## a-Ga-Zn-O (cation ratio Ga:Zn = 1:2), O atom (bonded to 1 Ga and 2 Zn; 3.32 Å from the defect) at an O vacancy with one H 3.9 Å away (charge -1; as H on metal; the missing O was bonded to 4 Zn; the metals nearest to the vacant site are Zn at 1.6 Å, Zn at 1.8 Å, Zn at 1.9 Å, Zn at 2.1 Å and Zn at 2.9 Å)
r2SCAN meta-GGA results
remark: such values missed their lab check; a learned potential made the glass; it may ionize in a larger cell; metals trap two of the electrons, and in HSE06 such forms are almost never as stable as charge +1
¹⁷O quadrupole coupling C_Q (eQV_zz/h): 5.47 MHz
quadrupolar asymmetry: 0.77

## a-In–Ga–Zn–O with cation ratio In:Ga:Zn = 1:3:2, O atom (neighbours Ga at 1.81 Å (which has 4 O), Zn at 1.93 Å (4 O), Zn at 1.95 Å (4 O); 2.73 Å from the defect) at an O vacancy with one H 3.6 Å away (charge -1; as H on metal; the missing O was bonded to 1 Ga and 3 Zn; the metals nearest to the vacant site are Zn at 1.2 Å, Ga at 1.6 Å, Zn at 2.4 Å, Ga at 3.0 Å and Ga at 3.5 Å)
r2SCAN meta-GGA results
remark: such values missed their lab check; a learned potential made the glass; metals trap two of the electrons, and in HSE06 such forms are almost never as stable as charge +1
¹⁷O quadrupole coupling C_Q (eQV_zz/h): 5.49 MHz
quadrupolar asymmetry: 0.16

## amorphous In-Ga oxide (In:Ga = 1:1), O atom (bonded to 2 In and 2 Ga; 2.85 Å from the defect) at interstitial H (charge -1; as H on metal; nearest metals Ga at 1.5 Å, In at 2.0 Å, In at 2.8 Å, Ga at 3.1 Å and In at 3.5 Å)
LAK on r2SCAN geometries results
remark: such values missed their lab check; a learned potential made the glass; usually not the lowest form at this charge
¹⁷O quadrupole coupling C_Q (eQV_zz/h): 1.97 MHz

## a-In–Ga–Zn–O with cation ratio In:Ga:Zn = 5:1:6, O atom (bonded to 2 In and 2 Zn at 1.96 to 2.30 Å), sample 6, generated by quenching, no defect introduced
r2SCAN with semicore states results
remark: such values missed their lab check; a learned potential made the glass
¹⁷O quadrupole coupling C_Q (eQV_zz/h): -3.40 MHz

## a-Ga-Zn-O (cation ratio Ga:Zn = 1:1), O atom (bonded to 3 Ga; 3.54 Å from the defect) at an O vacancy (charge +2; the missing O was bonded to 2 Ga and 1 Zn; nearest metals Ga at 1.8 Å, Zn at 2.5 Å, Ga at 2.6 Å, Ga at 2.7 Å and Ga at 3.4 Å)
r2SCAN meta-GGA results
remark: such values missed their lab check; a learned potential made the glass; includes a lasting rearrangement of the glass
¹⁷O quadrupole coupling C_Q (eQV_zz/h): 5.15 MHz
quadrupolar asymmetry: 0.43

## a-In–Ga–Zn–O with cation ratio In:Ga:Zn = 2:1:3, O atom (bonded to 2 In, 1 Ga and 1 Zn at 1.87 to 2.36 Å), sample 4, generated by quenching, no defect introduced
r2SCAN with semicore states results
remark: such values missed their lab check; a learned potential made the glass
¹⁷O quadrupole coupling C_Q (eQV_zz/h): 3.05 MHz

## a-In-Ga-O (cation ratio In:Ga = 1:5), O atom (bonded to 1 In and 2 Ga; 3.02 Å from the defect) at an O vacancy holding one H (charge -1; as H on metal; the missing O was bonded to 1 In and 2 Ga; nearest metals Ga at 1.3 Å, Ga at 2.0 Å, In at 2.2 Å, Ga at 3.5 Å and Ga at 3.6 Å)
r2SCAN meta-GGA results
remark: such values missed their lab check; a learned potential made the glass; metals trap two of the electrons, and in HSE06 such forms are almost never as stable as charge +1
¹⁷O quadrupole coupling C_Q (eQV_zz/h): 3.73 MHz
quadrupolar asymmetry: 0.27

## amorphous In-Ga-Zn oxide (In:Ga:Zn = 3:1:1), O atom (bonded to 2 In, 1 Ga and 1 Zn at 1.86 to 2.53 Å), defect-free, quenched sample 7
LAK on r2SCAN geometries results
remark: such values missed their lab check; a learned potential made the glass
¹⁷O quadrupole coupling C_Q (eQV_zz/h): 2.11 MHz

## amorphous Ga-Zn oxide (Ga:Zn = 5:1), O atom (bonded to 3 Ga at 1.94 to 1.97 Å), defect-free, quenched sample 6
r2SCAN with semicore states results
remark: such values missed their lab check; a learned potential made the glass
¹⁷O quadrupole coupling C_Q (eQV_zz/h): 3.07 MHz

## amorphous In-Ga-Zn oxide (In:Ga:Zn = 10:1:1), O atom (bonded to 4 In; 3.62 Å from the defect) at interstitial H (charge -1; as a hydroxyl; nearest metals Ga at 2.7 Å, Zn at 2.7 Å, In at 2.8 Å, In at 3.0 Å and In at 3.2 Å)
LAK on r2SCAN geometries results
remark: such values missed their lab check; a learned potential made the glass; it may ionize in a larger cell; metals trap two of the electrons, and in HSE06 such forms are almost never as stable as charge +1; includes a lasting rearrangement of the glass
¹⁷O quadrupole coupling C_Q (eQV_zz/h): 2.12 MHz

## In2O3 with an amorphous structure, O atom (bonded to 4 In at 2.10 to 2.41 Å), sample 6, generated by quenching, no defect introduced
LAK on r2SCAN geometries results
remark: such values missed their lab check; a learned potential made the glass
¹⁷O quadrupole coupling C_Q (eQV_zz/h): 2.18 MHz

## a-In–Ga–Zn–O with cation ratio In:Ga:Zn = 1:4:1, O atom (bonded to 1 In, 2 Ga and 1 Zn; 3.99 Å from the defect) at interstitial H (charge -1; as H on metal; nearest metals Ga at 1.7 Å, Zn at 1.9 Å, Zn at 2.6 Å, Ga at 3.1 Å and Ga at 3.3 Å)
HSE06 on r2SCAN geometries results
remark: such values missed their lab check; a learned potential made the glass; usually not the lowest form at this charge
¹⁷O quadrupole coupling C_Q (eQV_zz/h): 2.50 MHz

## amorphous In-Ga oxide (In:Ga = 3:1), O atom (bonded to 4 In; 3.18 Å from the defect) at interstitial H (charge -1; as a hydroxyl; nearest metals In at 2.4 Å, In at 2.6 Å, In at 2.8 Å, In at 2.8 Å and In at 3.5 Å)
LAK on r2SCAN geometries results
remark: such values missed their lab check; a learned potential made the glass; it may ionize in a larger cell; metals trap two of the electrons, and in HSE06 such forms are almost never as stable as charge +1; includes a lasting rearrangement of the glass; the sign means little, as η is near 1
¹⁷O quadrupole coupling C_Q (eQV_zz/h): 1.26 MHz

## amorphous InGaZnO4, O atom (bonded to 2 In and 1 Ga; 2.79 Å from the defect) at an O vacancy holding one H (charge -1; as H on metal; the missing O was bonded to 2 Ga and 1 Zn; nearest metals Ga at 1.5 Å, Ga at 1.5 Å, Zn at 2.0 Å, Zn at 3.8 Å and In at 3.8 Å)
LAK on r2SCAN geometries results
remark: such values missed their lab check; a learned potential made the glass; metals trap two of the electrons, and in HSE06 such forms are almost never as stable as charge +1
¹⁷O quadrupole coupling C_Q (eQV_zz/h): 4.05 MHz

## amorphous Ga2O3, O atom (bonded to 3 Ga at 1.81 to 1.95 Å), defect-free, quenched sample 6
LAK on r2SCAN geometries results
remark: such values missed their lab check; a learned potential made the glass
¹⁷O quadrupole coupling C_Q (eQV_zz/h): 3.87 MHz

## a-Ga-Zn-O (cation ratio Ga:Zn = 2:1), O atom (bonded to 3 Ga and 1 Zn; 3.81 Å from the defect) at an O vacancy holding two H (charge +2; as one H on metal and a hydroxyl; the missing O was bonded to 2 Ga and 2 Zn; nearest metals Ga at 1.7 Å, Ga at 2.3 Å, Zn at 2.4 Å, Zn at 2.5 Å and Ga at 3.5 Å)
r2SCAN meta-GGA results
remark: such values missed their lab check; a learned potential made the glass
¹⁷O quadrupole coupling C_Q (eQV_zz/h): 3.88 MHz
quadrupolar asymmetry: 0.37

## a-Ga-Zn-O (cation ratio Ga:Zn = 1:5), O atom (bonded to 4 Zn at 1.93 to 1.98 Å), sample 4, generated by quenching, no defect introduced
LAK on r2SCAN geometries results
remark: such values missed their lab check; a learned potential made the glass
¹⁷O quadrupole coupling C_Q (eQV_zz/h): 1.57 MHz

## amorphous In-Ga-Zn oxide (In:Ga:Zn = 2:1:1), O atom (bonded to 1 In, 1 Ga and 2 Zn; 3.10 Å from the defect) at an O vacancy (charge +2; the missing O was bonded to 1 In, 2 Ga and 1 Zn; nearest metals Ga at 2.1 Å, Ga at 2.3 Å, In at 2.7 Å, Ga at 3.0 Å and Zn at 3.0 Å)
HSE06 on r2SCAN geometries results
remark: such values missed their lab check; a learned potential made the glass; includes a lasting rearrangement of the glass
¹⁷O quadrupole coupling C_Q (eQV_zz/h): -3.20 MHz

## a-In-Ga-O (cation ratio In:Ga = 2:1), O atom (bonded to 1 In and 2 Ga; 3.00 Å from the defect) at an O vacancy holding one H (charge -1; as H on metal; the missing O was bonded to 2 In and 1 Ga; nearest metals Ga at 1.9 Å, In at 2.2 Å, In at 2.3 Å, In at 3.0 Å and In at 3.6 Å)
HSE06 on r2SCAN geometries results
remark: such values missed their lab check; a learned potential made the glass; it may ionize in a larger cell; metals trap two of the electrons, and in HSE06 such forms are almost never as stable as charge +1; includes a lasting rearrangement of the glass
¹⁷O quadrupole coupling C_Q (eQV_zz/h): 6.23 MHz

## a-In-Zn-O (cation ratio In:Zn = 1:5), O atom (bonded to 4 Zn; 3.33 Å from the defect) at an O vacancy (charge +2; the missing O was bonded to 4 Zn; nearest metals Zn at 2.0 Å, Zn at 2.1 Å, Zn at 2.3 Å, Zn at 2.5 Å and Zn at 3.3 Å)
LAK on r2SCAN geometries results
remark: such values missed their lab check; a learned potential made the glass; includes a lasting rearrangement of the glass; the sign means little, as η is near 1
¹⁷O quadrupole coupling C_Q (eQV_zz/h): 2.87 MHz

## a-In-Zn-O (cation ratio In:Zn = 1:1), O atom (bonded to 4 In at 2.13 to 2.34 Å), sample 6, generated by quenching, no defect introduced
LAK on r2SCAN geometries results
remark: such values missed their lab check; a learned potential made the glass
¹⁷O quadrupole coupling C_Q (eQV_zz/h): -2.64 MHz

## a-In-Zn-O (cation ratio In:Zn = 2:1), O atom (bonded to 4 In; 3.09 Å from the defect) at interstitial H (charge +1; as a hydroxyl; nearest metals In at 2.6 Å, In at 2.6 Å, In at 2.7 Å, Zn at 2.8 Å and Zn at 2.9 Å)
HSE06 on r2SCAN geometries results
remark: such values missed their lab check; a learned potential made the glass
¹⁷O quadrupole coupling C_Q (eQV_zz/h): 2.97 MHz

## a-In-Zn-O (cation ratio In:Zn = 1:3), O atom (bonded to 1 In and 3 Zn; 2.66 Å from the defect) at an O vacancy with one H 3.9 Å away (charge -1; as H on metal; the missing O was bonded to 1 In and 3 Zn; the metals nearest to the vacant site are Zn at 1.5 Å, Zn at 1.7 Å, Zn at 1.8 Å, Zn at 2.6 Å and Zn at 2.9 Å)
LAK on r2SCAN geometries results
remark: such values missed their lab check; a learned potential made the glass; metals trap two of the electrons, and in HSE06 such forms are almost never as stable as charge +1
¹⁷O quadrupole coupling C_Q (eQV_zz/h): -2.43 MHz

## a-In–Ga–Zn–O with cation ratio In:Ga:Zn = 3:2:1, O atom (bonded to 1 In and 2 Ga; to 2 In and 2 Ga without the defect; 2.60 Å from the defect) at an O vacancy holding two H (charge 0; as two H on metals; the missing O was bonded to 1 In, 1 Ga and 1 Zn; nearest metals Ga at 1.8 Å, Zn at 1.9 Å, In at 2.2 Å, Ga at 3.2 Å and Ga at 3.5 Å)
LAK on r2SCAN geometries results
remark: such values missed their lab check; a learned potential made the glass
¹⁷O quadrupole coupling C_Q (eQV_zz/h): 4.10 MHz